DFT results

Within DFT-r2SCAN, Sc<sub>4</sub>AlC<sub>2</sub>Bi [#187] is found to have an average QTAIM atomic volume of Sc of 11.1 Å3, an average QTAIM atomic volume of Al of 32.0 Å3, an average QTAIM atomic volume of C of 18.3 Å3 and an average QTAIM atomic volume of Bi of 33.2 Å3.
Within DFT-r2SCAN, ZrTa<sub>2</sub>AlC<sub>2</sub> [#194] is found to have an average QTAIM atomic volume of Zr of 11.3 Å3, an average QTAIM atomic volume of Ta of 15.3 Å3, an average QTAIM atomic volume of Al of 17.1 Å3 and an average QTAIM atomic volume of C of 12.3 Å3.